With r2SCAN+D3(BJ), we obtain for ordered GaSe₀.₅S₀.₅ (Cm) a harmonic average of the effective mass of holes over crystal directions of 0.403 m_0.
With SCAN, we obtain for scandium indium aluminum nitride (ScIn₂Al₃N₆) (Cm) a harmonic average of the effective mass of holes over crystal directions of 1.181 m_0.
Calculations on a two-dimensional (2D) nanosheet of ordered InTe₀.₂₅S₀.₂₅Se₀.₅ (Cm) (1 monolayer) with PBE+D3(BJ) yield a harmonic average of the effective mass of holes over crystal directions of 0.251 m_0.
Calculations on a two-dimensional (2D) nanosheet of ordered W₀.₅Mo₀.₅S₁.₅Se₀.₅ (Cm) (thickness of 2 layers) with r2SCAN+D3(BJ) yield a harmonic average of the effective mass of holes over crystal directions of 1.132 m_0.
Calculations on a sheet of WMo2S6 (Cm) (2 layers) with PBE yield a harmonic average of the effective mass of holes over crystal directions of 0.978 m_0.
With PBE+D3(BJ), we obtain for a two-dimensional (2D) nanosheet of ordered W₀.₅Mo₀.₅S₀.₅Se₁.₅ (Pmn2₁) (thickness of 2 layers) a harmonic average of the effective mass of holes over crystal directions of 1.224 m_0.
Calculations on TiBr₂Cl₂ (C2) with PBE+D3(BJ) (remark: doubtful) yield a harmonic average of the effective mass of holes over crystal directions of 1.765 m_0.
Calculations on PbZrSrBaO₆ (P4₂/mmc) with PBEsol (remark: doubtful) yield a harmonic average of the effective mass of holes over crystal directions of 1.179 m_0.
With LDA, we obtain for germanane (germanium monohydride) (P3̄m1) a harmonic average of the effective mass of holes over crystal directions of 0.100 m_0.
With r²SCAN, we obtain for a two-dimensional (2D) nanosheet of germanium monoarsenide a harmonic average of the effective mass of holes over crystal directions of 0.440 m_0.
Calculations on InSbSe₃ (R3m) with PBE+D4 yield a harmonic average of the effective mass of holes over crystal directions of 0.356 m_0, a Voigt–Reuss–Hill shear modulus of 18.35 GPa, an isotropic Young's modulus in the Voigt–Reuss–Hill (VRH) scheme of 47.55 GPa, a single-crystal elastic constant C11 of 86.96 GPa and a single-crystal elastic constant C12 of 35.42 GPa.
With optB88-vdW, we obtain for ordered Si₁.₅Ge₀.₅CO₂ (C2) (remark: doubtful) a harmonic average of the effective mass of holes over crystal directions of 1.062 m_0.
Calculations on K4HgAsP (R3m) with WC yield a harmonic average of the effective mass of holes over crystal directions of 2.038 m_0.
With PBEsol, we obtain for Ba2CaPbTi4O12 (I4/mmm) (remark: doubtful) a harmonic average of the effective mass of holes over crystal directions of 1.374 m_0.
With PBE, we obtain for CsKBa4As2Br4 (Imm2) (remark: doubtful) a harmonic average of the effective mass of holes over crystal directions of 2.040 m_0.
With r²SCAN, we obtain for ordered AgAl₀.₅Ga₀.₅Se₂ (I4̄) a harmonic average of the effective mass of holes over crystal directions of 0.377 m_0.